DFT results

HfTaN2 [P-6m2, hexagonal] (at 2 GPa) was studied in DFT-PBEsol, where its density of electronic states g(E) within roughly 0.2 eV on either side of the Fermi level equals 0.318 states/eV per atom and its average Fermi velocity equals 5.006 10⁵ m/s.
Within AM05, ZrTiGe2 [Amm2] is found to have a density of electronic states g(E) within roughly 0.2 eV on either side of the Fermi level of 0.469 states/eV per atom.
Within DFT-PBEsol, Fe5Co2Ni3 [P2/m, monoclinic] (ε_[010] = +2%, uniaxial) is found to have a density of electronic states g(E) within roughly 0.2 eV on either side of the Fermi level of 0.961 states/eV per atom, an electron spin polarization in an energy window around E_F of -50.38 %, a maximum local spin moment of 2.559 μ_B, a total energy per atom referenced to zero strain of 1.877 meV/atom and a uniaxial stress (tension positive) of 3.251 GPa.
Within DFT-PBE, Hf2Mo3SiCN3 [Imm2, orthorhombic] is found to have a density of electronic states g(E) within roughly 0.2 eV on either side of the Fermi level of 0.369 states/eV per atom.
Within DFT-r2SCAN, Ga4N3Sb [P3m1, trigonal] (at 2 GPa) is found to have a density of electronic states g(E) within roughly 0.2 eV on either side of the Fermi level of 0.133 states/eV per atom.
Within DFT-PBEsol, eta carbide (Fe2C) (ferromagnetic configuration) is found to have a density of electronic states g(E) within roughly 0.2 eV on either side of the Fermi level of 0.817 states/eV per atom, an electron spin polarization in an energy window around E_F of -51.14 % and a maximum local spin moment of 1.541 μ_B.
Ni4GeSi3 [R3, rhombohedral] was studied in DFT (LDA), where its density of electronic states g(E) within roughly 0.2 eV on either side of the Fermi level equals 0.332 states/eV per atom.
Within DFT-PBE, TiN is found to have a density of electronic states g(E) within roughly 0.2 eV on either side of the Fermi level of 0.424 states/eV per atom and an average Fermi velocity of 7.040 10⁵ m/s.